Relaxed structures from a DFT study of these cases:
- an N vacancy with added H near the interface of Al2O3 on GaN(0001)
- an N vacancy near the interface of Al2O3 on GaN(0001)

They can include metastable forms and reference structures, such as a clean host or a free molecule. Learned potentials proposed many of the starting structures, and made any amorphous part.

A periodic cell (Al52Ga75H5N74O79, charge +2), relaxed in r2SCAN:
285
Lattice="11.4785 0 0 -0.4415 11.47 0 -0.3313 -0.3754 23.6772" pbc="T T T"
N 7.854 5.504 0.041
N 0.792 10.098 0.035
N 8.735 2.465 0.108
N 2.524 4.014 0.08
N 10.949 4.795 0.126
N 6.535 0.179 0.23
N 0.334 1.698 0.181
N 4.747 6.271 0.169
N 6.957 8.561 0.152
N 3.903 9.371 0.184
N 1.68 7.071 0.259
N 10.038 7.842 0.293
N 9.15 10.9 0.28
Ga 5.158 1.49 0.661
Ga 2.158 2.198 0.679
Ga 10.469 3.014 0.749
Ga 7.351 3.744 0.662
Ga 4.316 4.473 0.734
Ga 2.546 10.634 0.728
Ga 8.294 0.74 0.84
Ga 1.222 5.249 0.785
Ga 9.566 6.013 0.783
Ga 6.553 6.758 0.763
Ga 3.485 7.583 0.801
Ga 0.334 8.371 0.814
Ga 5.665 9.836 0.816
Ga 10.96 11.349 0.777
Ga 8.675 9.098 0.871
N 5.184 1.449 2.664
N 2.11 2.205 2.665
N 10.497 2.979 2.714
N 7.397 3.736 2.676
N 4.315 4.498 2.711
N 9.604 6.026 2.745
N 6.528 6.797 2.733
N 2.543 10.632 2.702
N 10.945 11.395 2.727
N 8.282 0.702 2.775
N 1.227 5.275 2.76
N 3.441 7.574 2.751
N 0.344 8.351 2.763
N 8.714 9.106 2.799
N 5.642 9.864 2.761
Ga 3.435 0.942 3.328
Ga 0.35 1.71 3.34
Ga 5.646 3.217 3.319
Ga 2.566 3.969 3.306
Ga 10.919 4.754 3.333
Ga 7.833 5.505 3.346
Ga 4.765 6.281 3.342
Ga 1.675 7.081 3.334
Ga 6.505 0.191 3.357
Ga 8.722 2.49 3.358
Ga 10.04 7.817 3.355
Ga 6.95 8.581 3.391
Ga 3.868 9.369 3.361
Ga 0.793 10.145 3.366
Ga 9.174 10.897 3.38
N 6.513 0.182 5.316
N 3.422 0.946 5.301
N 0.347 1.716 5.311
N 8.746 2.476 5.328
N 5.649 3.225 5.293
N 2.557 3.985 5.315
N 10.936 4.759 5.34
N 7.854 5.52 5.311
N 4.758 6.293 5.31
N 1.654 7.082 5.334
N 10.04 7.816 5.315
N 6.959 8.597 5.342
N 3.854 9.353 5.329
N 0.778 10.145 5.314
N 9.182 10.891 5.338
Ga 1.235 5.278 5.69
Ga 5.188 1.448 5.938
Ga 7.412 3.74 5.942
Ga 4.34 4.503 5.912
Ga 9.604 6.043 5.945
Ga 6.538 6.805 5.928
Ga 3.44 7.566 5.945
Ga 0.304 8.374 5.886
Ga 11.379 -0.059 5.974
Ga 8.282 0.684 5.95
Ga 2.101 2.197 5.961
Ga 10.507 2.965 5.969
Ga 8.731 9.108 5.959
Ga 5.625 9.872 5.954
Ga 2.538 10.637 5.958
N 0.226 8.476 7.845
N -0.1 -0.035 7.938
N 8.283 0.665 7.909
N 5.175 1.444 7.89
N 2.092 2.215 7.934
N 10.534 2.982 7.943
N 7.433 3.742 7.9
N 4.345 4.503 7.867
N 9.63 6.037 7.91
N 6.571 6.82 7.88
N 3.399 7.508 7.907
N 8.763 9.098 7.916
N 5.601 9.859 7.906
N 2.518 10.624 7.915
H 1.114 8.063 8.112
Ga 5.67 3.207 8.512
Ga 4.839 6.29 8.493
Ga 6.975 8.63 8.519
Ga 6.5 0.182 8.555
Ga 3.44 0.914 8.589
Ga 8.725 2.43 8.55
Ga 2.683 3.887 8.602
Ga 7.834 5.527 8.568
Ga 10.033 7.802 8.607
Ga 3.829 9.336 8.552
Ga 0.764 10.202 8.629
Ga 9.184 10.887 8.582
Ga 0.345 1.693 8.657
Ga 10.725 4.713 8.692
Ga 1.965 6.439 8.667
N 5.645 3.239 10.429
N 4.799 6.304 10.408
N 6.993 8.66 10.447
N 6.488 0.235 10.497
N 3.405 0.904 10.535
N 8.75 2.437 10.481
N 2.621 3.944 10.534
N 7.829 5.526 10.522
N 1.721 6.951 10.542
N 10.078 7.739 10.536
N 3.849 9.352 10.479
N 9.222 10.876 10.524
N 0.353 1.62 10.639
N 10.874 4.72 10.596
N 0.803 10 10.567
Ga 7.405 3.707 11.062
Ga 4.415 4.545 11.099
Ga 1.227 5.159 11.075
Ga 6.526 6.868 11.089
Ga 3.511 7.573 11.101
Ga 8.773 9.106 11.108
Ga 5.631 9.912 11.073
Ga 8.275 0.649 11.188
Ga 5.156 1.504 11.177
Ga 2.134 2.165 11.243
Ga 10.471 2.88 11.197
Ga 0.355 8.206 11.232
Ga 2.541 10.589 11.22
Ga 9.527 6.031 11.323
Ga -0.513 11.246 11.322
H 8.308 0.59 12.718
O 6.594 7.391 12.841
O 4.782 1.941 12.935
O 7.322 3.356 12.872
O 4.796 4.779 12.922
O 1.112 5.003 12.875
O 3.891 7.5 12.89
O 9.087 8.946 12.922
O 5.32 10.003 12.877
O 1.833 2.436 13.056
O 10.393 2.994 13.103
O 9.037 6.122 13.149
O 0.246 7.822 13.125
O -0.244 10.697 13.099
O 2.55 10.821 13.084
Al 8.146 7.671 13.692
Al 5.609 3.296 13.759
Al 0.506 3.577 13.837
Al 5.301 8.397 13.825
Al 8.711 2.9 13.919
Al 4.047 6.066 13.93
Al 0.851 6.375 13.966
Al 4.152 10.912 13.959
Al 10.573 9.19 14.089
Al 1.136 11.116 14.324
Al 2.856 2.38 14.534
O 8.665 1.318 14.75
O -0.274 5.218 14.844
O 2.449 6.191 14.762
Al 9.352 5.734 14.942
O 6.97 8.632 14.857
O 5.552 0.482 15.009
O 4.133 3.584 14.99
O 4.255 9.431 14.979
O 5.094 6.869 15.065
O 9.659 7.626 15.098
O 3.075 0.71 15.195
O 0.436 0.762 15.203
O 6.68 2.975 15.217
O 8.983 4.021 15.199
O 0.705 9.582 15.22
O 9.444 10.247 15.219
Al 10.157 0.502 15.387
O 1.384 3.123 15.369
Al 7.041 1.168 15.601
O 7.538 5.953 15.65
Al 7.962 9.651 15.953
Al 6.509 7.327 16.14
Al 7.46 4.23 16.295
Al 4.52 0.843 16.508
Al 2.444 6.511 16.507
O 7.261 11.103 16.574
Al 0.635 1.99 16.657
Al 4.333 3.963 16.726
Al -0.136 5.106 16.657
Al 4.085 9.175 16.673
O 10.33 1.487 16.835
O 0.745 6.581 16.839
O 2.614 8.226 16.849
Al 0.971 9.047 16.887
O 9.741 5.837 16.962
Al 9.618 7.62 17.038
O 7.968 8.275 17.083
O 6.156 1.456 17.209
O 3.807 2.364 17.268
O 5.914 4.531 17.355
O 3.21 5.21 17.411
O 5.336 8.064 17.357
O 10.753 8.919 17.436
O 0.043 3.594 17.516
O 3.99 10.766 17.471
O 8.5 3.838 17.779
Al 9.538 2.467 18.037
Al 7.141 0.378 18.093
O 1.522 1.406 18.133
O 1.548 9.846 18.465
Al 9.054 5.372 18.707
O 8.491 1.196 18.767
Al 3.277 2.316 18.956
O 9.69 7.225 19.005
Al 5.07 7.684 19.07
Al 10.272 9.328 19.117
Al 1.537 -0.026 19.203
Al 5.882 4.642 19.188
O 5.907 10.804 19.264
O -0.629 11.04 19.304
Al 0.309 3.484 19.391
O 2.135 3.682 19.372
Al 2.92 5.327 19.379
O 4.639 6.016 19.416
O 1.658 6.648 19.442
O 3.745 8.82 19.436
O 8.682 10.134 19.367
Al 4.096 10.66 19.372
O 10.559 2.215 19.497
O 10.7 4.971 19.462
O 3.394 0.606 19.607
Al 1.939 8.452 19.649
Al 9.865 0.516 19.686
O 4.799 3.274 19.658
O 7.522 5.216 19.705
Al -0.205 6.68 19.829
O 6.498 8.099 19.942
Al 7.113 9.693 19.87
O 0.106 8.514 20.083
O 1.579 -0.281 21.137
O 6.724 2.087 21.343
O 0.527 3.627 21.32
O 3.032 5.154 21.307
O 3.979 10.628 21.333
O 9.325 0.643 21.417
Al 5.231 2.942 21.534
O 5.795 4.772 21.534
O 2.033 8.646 21.474
O 3.404 2.294 21.56
O 8.953 3.866 21.583
Al 7.591 5.136 21.639
O 10.782 6.33 21.569
O 7.236 9.764 21.642
Al 3.164 0.464 21.666
O 8.015 6.923 21.731
O 4.827 7.645 21.746
O 10.023 9.271 21.748
Al 0.471 9.595 21.758
Al 8.34 2.14 21.891
Al 2.231 3.65 21.853
Al 10.6 4.528 21.909
Al 6.627 8.074 21.884
Al 4.473 5.901 21.978
Al 3.661 9.006 22
Al 9.62 7.537 22.14
Al 8.759 10.487 22.135
H -0.02 1.305 22.836
H 6.239 -0.227 22.885
H 1.346 6.719 22.915
N 3.091 0.518 23.649
N 5.26 2.869 23.653

A periodic cell (Al52Ga75H5N74O79, charge +4), relaxed in r2SCAN:
285
Lattice="11.4785 0 0 -0.4415 11.47 0 -0.3313 -0.3754 23.6772" pbc="T T T"
N 7.843 5.495 0.039
N 0.789 10.086 0.035
N 8.726 2.455 0.105
N 2.519 4.004 0.08
N 10.942 4.787 0.133
N 6.53 0.168 0.223
N 0.328 1.682 0.174
N 4.744 6.262 0.161
N 6.955 8.551 0.152
N 3.899 9.363 0.178
N 1.674 7.058 0.267
N 10.031 7.835 0.291
N 9.147 10.888 0.282
Ga 5.153 1.478 0.642
Ga 7.343 3.735 0.643
Ga 2.154 2.181 0.65
Ga 10.463 2.997 0.723
Ga 4.316 4.465 0.711
Ga 6.546 6.751 0.749
Ga 2.54 10.62 0.716
Ga 8.289 0.726 0.823
Ga 1.218 5.237 0.774
Ga 9.553 6.012 0.764
Ga 3.485 7.575 0.779
Ga 0.324 8.363 0.801
Ga 5.662 9.825 0.8
Ga 10.958 11.33 0.769
Ga 8.671 9.087 0.866
N 2.108 2.178 2.648
N 5.181 1.436 2.658
N 10.49 2.953 2.706
N 7.39 3.729 2.673
N 4.317 4.488 2.7
N 9.586 6.027 2.736
N 6.519 6.788 2.729
N 3.445 7.566 2.737
N 2.534 10.612 2.703
N 10.946 11.37 2.729
N 8.279 0.682 2.768
N 1.224 5.261 2.793
N 0.335 8.341 2.756
N 8.716 9.09 2.804
N 5.644 9.852 2.753
Ga 6.5 0.178 3.334
Ga 3.436 0.918 3.305
Ga 0.353 1.681 3.307
Ga 8.704 2.471 3.314
Ga 5.641 3.203 3.297
Ga 2.582 3.93 3.255
Ga 10.881 4.742 3.268
Ga 7.819 5.5 3.328
Ga 4.76 6.272 3.322
Ga 1.681 7.1 3.296
Ga 3.872 9.361 3.338
Ga 10.044 7.808 3.358
Ga 6.95 8.568 3.376
Ga 0.789 10.119 3.374
Ga 9.173 10.879 3.365
N 6.513 0.173 5.304
N 3.424 0.921 5.293
N 0.347 1.685 5.302
N 8.718 2.456 5.314
N 5.637 3.216 5.289
N 2.556 3.947 5.296
N 10.907 4.742 5.304
N 7.841 5.515 5.308
N 4.748 6.282 5.304
N 1.665 7.066 5.316
N 10.057 7.798 5.337
N 6.965 8.581 5.338
N 3.863 9.346 5.313
N 0.777 10.1 5.343
N 9.185 10.873 5.337
Ga 1.226 5.256 5.417
Ga 10.478 2.938 5.818
Ga 8.28 0.656 5.912
Ga 5.188 1.434 5.916
Ga 2.108 2.165 5.928
Ga 7.397 3.739 5.9
Ga 4.324 4.497 5.882
Ga 9.591 6.032 5.929
Ga 6.521 6.799 5.919
Ga 3.441 7.564 5.912
Ga 5.634 9.86 5.921
Ga 2.543 10.613 5.942
Ga 11.382 -0.094 5.966
Ga 0.325 8.323 5.952
Ga 8.737 9.087 5.953
H 0.258 3.434 7.542
N -0.083 -0.09 7.945
N 8.306 0.645 7.887
N 5.186 1.443 7.883
N 2.102 2.17 7.928
N 10.827 3.085 7.877
N 7.443 3.753 7.88
N 4.323 4.514 7.851
N 9.573 6.045 7.909
N 6.509 6.825 7.879
N 3.425 7.561 7.883
N 0.325 8.301 7.929
N 8.766 9.085 7.918
N 5.641 9.873 7.882
N 2.527 10.601 7.91
Ga 6.502 0.168 8.549
Ga 5.671 3.213 8.495
Ga 4.764 6.306 8.513
Ga 6.98 8.62 8.521
Ga 3.903 9.387 8.539
Ga 3.465 0.86 8.589
Ga 8.517 2.356 8.596
Ga 7.762 5.569 8.573
Ga 10.044 7.809 8.624
Ga 0.777 10.116 8.625
Ga 9.197 10.854 8.595
Ga 0.405 1.579 8.733
Ga 2.874 3.692 8.689
Ga 1.764 7.426 8.726
Ga 10.434 4.703 8.83
N 5.646 3.257 10.409
N 4.787 6.317 10.421
N 6.986 8.671 10.447
N 6.509 0.248 10.487
N 3.412 0.915 10.53
N 8.777 2.471 10.452
N 2.613 3.962 10.525
N 7.823 5.544 10.525
N 3.857 9.368 10.468
N 9.223 10.88 10.532
N 10.853 4.736 10.633
N 1.701 7.03 10.57
N 10.069 7.748 10.56
N 0.804 10.003 10.576
N 0.362 1.613 10.674
Ga 1.232 5.214 11.026
Ga 7.399 3.739 11.078
Ga 4.427 4.567 11.125
Ga 6.514 6.889 11.11
Ga 3.532 7.596 11.136
Ga 8.757 9.11 11.134
Ga 5.638 9.926 11.094
Ga 8.29 0.648 11.197
Ga 5.172 1.511 11.172
Ga 10.492 2.877 11.243
Ga 2.544 10.595 11.233
Ga 2.148 2.164 11.287
Ga 0.311 8.251 11.327
Ga 9.505 6.068 11.382
Ga -0.515 11.233 11.355
H 8.347 0.668 12.722
O 1.096 5.045 12.83
O 4.794 1.947 12.909
O 7.326 3.349 12.859
O 4.812 4.787 12.931
O 6.591 7.415 12.852
O 3.893 7.519 12.91
O 9.079 8.953 12.938
O 5.31 10.03 12.884
O 1.841 2.479 13.068
O 10.387 3.005 13.113
O -0.248 10.687 13.115
O 2.539 10.824 13.081
O 9.017 6.128 13.175
O 0.23 7.83 13.17
Al 8.138 7.686 13.731
Al 5.605 3.285 13.775
Al 0.5 3.623 13.849
Al 4.066 6.077 13.943
Al 5.304 8.427 13.855
Al 8.691 2.907 13.951
Al 0.863 6.382 13.986
Al 4.132 10.941 13.979
Al 10.559 9.193 14.144
Al 1.132 11.11 14.354
Al 2.836 2.385 14.571
O 8.666 1.311 14.747
O -0.26 5.21 14.836
O 2.466 6.169 14.754
O 6.964 8.651 14.875
O 5.552 0.511 15.009
O 4.142 3.57 14.992
Al 9.352 5.746 14.976
O 4.254 9.457 14.99
O 5.098 6.887 15.077
O 9.643 7.64 15.109
O 3.081 0.698 15.177
O 0.439 0.768 15.219
O 6.71 2.98 15.201
O 8.989 4.033 15.211
O 0.693 9.575 15.234
O 9.437 10.259 15.242
Al 10.16 0.514 15.406
O 1.375 3.135 15.373
Al 7.048 1.169 15.615
O 7.538 5.967 15.662
Al 7.956 9.664 15.982
Al 6.508 7.339 16.166
Al 7.456 4.241 16.305
Al 4.529 0.852 16.52
Al 2.465 6.521 16.498
O 7.252 11.117 16.59
Al 0.627 2.012 16.676
Al 4.326 3.963 16.733
Al -0.112 5.13 16.661
Al 4.088 9.191 16.688
O 10.323 1.527 16.834
O 0.75 6.638 16.767
O 2.632 8.229 16.845
Al 0.962 8.997 16.892
O 9.758 5.842 16.956
Al 9.601 7.621 17.071
O 7.956 8.281 17.101
O 6.158 1.478 17.214
O 3.79 2.363 17.259
O 5.907 4.532 17.351
O 3.194 5.206 17.407
O 5.333 8.074 17.369
O 10.739 8.917 17.445
O 0.081 3.628 17.526
O 3.994 10.781 17.48
O 8.496 3.85 17.782
Al 7.125 0.392 18.111
O 1.524 1.414 18.14
Al 9.513 2.47 18.053
O 1.538 9.831 18.46
Al 9.05 5.371 18.721
O 8.482 1.199 18.782
Al 3.257 2.309 18.951
O 9.676 7.207 19.008
Al 5.064 7.684 19.08
Al 10.278 9.35 19.12
Al 1.539 -0.034 19.197
Al 5.872 4.638 19.189
O 5.904 10.805 19.274
O -0.629 11.054 19.297
Al 0.306 3.486 19.398
O 2.133 3.68 19.393
Al 2.908 5.329 19.381
O 4.629 6.014 19.417
O 1.639 6.645 19.419
O 3.739 8.821 19.445
O 8.684 10.139 19.378
Al 4.096 10.66 19.385
O 10.553 2.222 19.493
O 10.689 4.966 19.483
O 3.386 0.601 19.611
O 4.79 3.266 19.648
Al 1.932 8.448 19.649
Al 9.864 0.522 19.693
O 7.511 5.211 19.706
Al -0.217 6.679 19.84
O 6.498 8.097 19.943
Al 7.112 9.692 19.872
O 0.094 8.513 20.086
O 1.575 -0.293 21.136
O 6.716 2.075 21.339
O 0.518 3.617 21.328
O 3.017 5.161 21.309
O 3.977 10.626 21.337
O 9.328 0.643 21.424
Al 5.223 2.931 21.515
O 5.785 4.76 21.529
O 2.026 8.631 21.475
O 3.401 2.289 21.565
O 8.944 3.861 21.588
Al 7.582 5.13 21.628
O 10.782 6.329 21.581
O 7.232 9.76 21.646
Al 3.158 0.457 21.657
O 8.01 6.914 21.733
O 4.826 7.64 21.745
Al 2.225 3.646 21.837
O 10.02 9.268 21.754
Al 0.467 9.585 21.754
Al 8.332 2.133 21.882
Al 10.591 4.525 21.901
Al 6.625 8.069 21.877
Al 4.469 5.897 21.965
Al 3.656 8.999 21.988
Al 9.613 7.535 22.135
Al 8.757 10.482 22.131
H -0.03 1.28 22.829
H 6.234 -0.239 22.878
H 1.335 6.7 22.921
N 3.087 0.504 23.646
N 5.256 2.857 23.651

A periodic cell (Al52Ga75H5N74O79, charge +4), relaxed in r2SCAN:
285
Lattice="11.4785 0 0 -0.4415 11.47 0 -0.3313 -0.3754 23.6772" pbc="T T T"
N 7.844 5.487 0.035
N 0.79 10.08 0.039
N 8.728 2.448 0.104
N 2.522 3.996 0.074
N 10.943 4.777 0.122
N 6.954 8.547 0.15
N 6.534 0.163 0.226
N 0.33 1.674 0.173
N 4.747 6.256 0.157
N 3.901 9.359 0.177
N 1.676 7.05 0.267
N 10.031 7.827 0.297
N 9.149 10.886 0.283
Ga 5.155 1.472 0.643
Ga 7.347 3.726 0.646
Ga 2.154 2.175 0.651
Ga 10.465 2.989 0.723
Ga 4.318 4.458 0.706
Ga 6.549 6.745 0.747
Ga 2.542 10.616 0.716
Ga 8.292 0.723 0.829
Ga 1.216 5.224 0.766
Ga 9.555 5.997 0.759
Ga 3.49 7.57 0.773
Ga 0.327 8.355 0.8
Ga 5.664 9.822 0.801
Ga 10.959 11.327 0.773
Ga 8.669 9.086 0.861
N 2.107 2.168 2.649
N 5.182 1.428 2.659
N 10.494 2.941 2.7
N 7.396 3.714 2.67
N 4.322 4.481 2.694
N 9.587 6.004 2.729
N 6.525 6.78 2.726
N 3.453 7.561 2.731
N 2.537 10.606 2.705
N 10.949 11.364 2.736
N 8.285 0.677 2.772
N 1.223 5.241 2.779
N 0.338 8.326 2.762
N 8.712 9.087 2.797
N 5.646 9.848 2.755
Ga 2.588 3.92 3.25
Ga 6.507 0.174 3.337
Ga 3.437 0.915 3.308
Ga 0.35 1.68 3.322
Ga 8.716 2.464 3.337
Ga 5.647 3.196 3.296
Ga 10.883 4.72 3.28
Ga 7.819 5.484 3.326
Ga 4.766 6.264 3.318
Ga 1.692 7.07 3.268
Ga 10.027 7.789 3.325
Ga 3.875 9.356 3.336
Ga 6.95 8.561 3.375
Ga 0.792 10.112 3.363
Ga 9.175 10.873 3.37
N 6.522 0.17 5.306
N 3.422 0.916 5.299
N 0.351 1.676 5.316
N 8.742 2.452 5.319
N 5.642 3.21 5.283
N 2.571 3.934 5.285
N 10.914 4.724 5.316
N 7.834 5.499 5.302
N 4.752 6.28 5.302
N 1.689 7.025 5.288
N 10.031 7.772 5.3
N 6.965 8.575 5.338
N 3.865 9.346 5.316
N 0.779 10.068 5.349
N 9.194 10.862 5.346
Ga 1.23 5.22 5.427
Ga 0.321 8.253 5.801
Ga 8.292 0.659 5.931
Ga 5.194 1.432 5.91
Ga 2.105 2.168 5.936
Ga 10.502 2.932 5.936
Ga 7.407 3.718 5.915
Ga 4.334 4.491 5.878
Ga 9.583 6.005 5.918
Ga 6.526 6.789 5.919
Ga 3.448 7.563 5.9
Ga 8.738 9.077 5.946
Ga 5.642 9.862 5.922
Ga 2.542 10.61 5.932
Ga 10.951 11.367 5.959
N 4.32 4.526 7.846
N 0.233 8.166 7.828
H -0.003 9.161 7.794
N 8.313 0.636 7.901
N 5.201 1.455 7.877
N 2.09 2.192 7.928
N 10.518 2.944 7.923
N 7.431 3.728 7.885
N 9.56 5.99 7.896
N 6.51 6.822 7.881
N 3.414 7.593 7.877
N 8.78 9.071 7.919
N 5.655 9.885 7.884
N 2.566 10.638 7.918
N -0.06 -0.082 7.959
Ga 8.697 2.392 8.545
Ga 5.689 3.217 8.497
Ga 4.758 6.312 8.507
Ga 6.98 8.619 8.518
Ga 6.534 0.193 8.553
Ga 3.502 0.929 8.59
Ga 7.749 5.524 8.565
Ga 9.951 7.717 8.641
Ga 3.937 9.407 8.551
Ga 9.195 10.855 8.605
Ga 0.331 1.712 8.67
Ga 2.852 3.728 8.667
Ga 10.483 4.621 8.743
Ga 1.775 7.541 8.745
Ga 0.924 10.498 8.83
N 5.626 3.26 10.411
N 4.776 6.328 10.416
N 6.986 8.672 10.445
N 6.491 0.251 10.491
N 3.398 0.924 10.534
N 8.746 2.451 10.472
N 2.6 3.985 10.508
N 7.808 5.535 10.52
N 3.854 9.376 10.477
N 9.225 10.882 10.541
N 0.347 1.632 10.646
N 10.85 4.734 10.578
N 1.681 7.063 10.555
N 10.057 7.745 10.56
N 0.817 10.033 10.641
Ga 1.208 5.225 11
Ga 7.393 3.716 11.068
Ga 4.416 4.573 11.116
Ga 6.514 6.884 11.105
Ga 3.53 7.601 11.141
Ga 8.752 9.118 11.14
Ga 5.648 9.932 11.096
Ga 8.274 0.665 11.201
Ga 5.166 1.522 11.181
Ga 10.461 2.887 11.226
Ga 2.123 2.188 11.263
Ga 0.289 8.251 11.335
Ga 2.584 10.612 11.288
Ga 9.497 6.041 11.359
Ga -0.546 11.281 11.391
H 8.316 0.599 12.728
O 1.08 5.067 12.808
O 6.595 7.415 12.848
O 4.782 1.952 12.92
O 7.314 3.355 12.864
O 4.804 4.791 12.922
O 3.889 7.521 12.913
O 9.086 8.959 12.94
O 5.309 10.025 12.885
O 1.84 2.493 13.051
O 10.386 3.019 13.104
O -0.246 10.707 13.13
O 2.551 10.825 13.117
O 9.03 6.131 13.164
O 0.233 7.85 13.171
Al 8.144 7.685 13.726
Al 5.605 3.294 13.773
Al 0.499 3.634 13.834
Al 8.691 2.915 13.942
Al 4.064 6.073 13.942
Al 5.309 8.42 13.856
Al 0.861 6.393 13.979
Al 4.152 10.935 13.993
Al 10.557 9.205 14.155
Al 1.135 11.121 14.383
Al 2.839 2.396 14.554
O 8.663 1.322 14.748
O 2.462 6.17 14.747
O -0.256 5.22 14.834
O 6.967 8.651 14.871
O 5.55 0.519 15.016
O 4.139 3.588 14.99
Al 9.356 5.748 14.97
O 4.27 9.455 14.998
O 5.098 6.884 15.075
O 9.642 7.645 15.107
O 3.073 0.717 15.192
O 0.436 0.773 15.234
O 6.699 2.988 15.209
O 8.984 4.04 15.205
O 0.69 9.575 15.24
O 9.435 10.271 15.246
Al 10.155 0.528 15.413
O 1.375 3.142 15.355
Al 7.046 1.181 15.619
O 7.541 5.973 15.66
Al 7.954 9.668 15.979
Al 6.508 7.341 16.166
Al 7.454 4.249 16.302
Al 4.524 0.863 16.526
Al 2.472 6.53 16.49
O 7.25 11.121 16.588
Al 0.632 2.031 16.675
Al 4.325 3.972 16.733
Al -0.101 5.151 16.658
Al 4.095 9.196 16.695
O 10.321 1.557 16.83
O 0.751 6.673 16.75
O 2.642 8.233 16.841
Al 0.957 8.968 16.89
O 9.763 5.845 16.954
Al 9.593 7.622 17.074
O 7.952 8.287 17.1
O 6.157 1.482 17.22
O 3.791 2.374 17.263
O 5.905 4.543 17.352
O 3.188 5.213 17.405
O 5.335 8.072 17.371
O 10.731 8.917 17.444
O 0.117 3.654 17.523
O 3.996 10.786 17.483
O 8.493 3.856 17.779
Al 7.12 0.388 18.111
O 1.522 1.422 18.142
Al 9.493 2.469 18.058
O 1.533 9.823 18.456
Al 9.051 5.372 18.723
O 8.478 1.192 18.784
Al 3.264 2.312 18.956
O 9.671 7.202 19.008
Al 5.064 7.683 19.082
Al 10.282 9.357 19.117
Al 1.542 -0.034 19.188
Al 5.873 4.638 19.191
O 5.905 10.799 19.274
O -0.627 11.06 19.291
Al 0.31 3.487 19.39
O 2.14 3.681 19.4
Al 2.905 5.333 19.381
O 4.626 6.013 19.418
O 1.633 6.646 19.414
O 3.738 8.82 19.444
O 8.688 10.139 19.382
Al 4.097 10.659 19.387
O 10.549 2.228 19.483
O 10.686 4.964 19.487
O 3.385 0.598 19.607
O 4.797 3.261 19.65
Al 1.929 8.449 19.649
Al 9.867 0.524 19.693
O 7.512 5.21 19.708
Al -0.222 6.679 19.843
O 6.5 8.095 19.943
Al 7.116 9.689 19.872
O 0.09 8.513 20.086
O 1.575 -0.297 21.134
O 6.718 2.066 21.337
O 0.518 3.61 21.322
O 3.014 5.164 21.309
O 3.976 10.623 21.336
O 9.334 0.641 21.424
Al 5.227 2.925 21.517
O 5.786 4.756 21.527
O 2.025 8.627 21.474
O 3.403 2.284 21.561
O 8.943 3.855 21.584
Al 7.582 5.125 21.63
O 10.782 6.327 21.582
O 7.235 9.758 21.646
Al 3.156 0.453 21.657
O 8.011 6.911 21.734
O 4.827 7.637 21.742
Al 2.227 3.642 21.83
O 10.022 9.265 21.761
Al 0.467 9.582 21.756
Al 8.333 2.129 21.883
Al 10.591 4.519 21.891
Al 6.626 8.066 21.876
Al 4.47 5.894 21.961
Al 3.656 8.996 21.987
Al 9.613 7.531 22.139
Al 8.759 10.481 22.132
H -0.028 1.271 22.828
H 6.24 -0.242 22.88
H 1.336 6.693 22.922
N 3.088 0.498 23.645
N 5.259 2.85 23.648
